Calculated properties

Crystal & Space group & Functional & Result \\
\hline
Mg3In2Ga2 & C2/m & r2SCAN & permittivity at 633 nm (ε1) -35; permittivity at 633 nm (ε2) 24 \\
C8H17N3O4 & P21 & r2SCAN+rVV10 & mean electron effective mass 7.90 electron masses \\